{"formula": "Hf3S3SeTe2", "sg": "P31m", "xc": "HSE06+D3(BJ)", "bulk elastic modulus [GPa]": 42}
{"formula": "HfCuSi2", "sg": "P4/nmm, #129", "case": "-2.4% biaxial strain in the (001) plane", "xc": "PBEsol", "near-Fermi-level density of states (DOS, window half-width ≈ 0.2 eV) [states/eV per atom]": 0.360, "strain energy [meV atom⁻¹]": 14.00, "⟨σ_∥⟩ (tension positive) [GPa]": -6.731}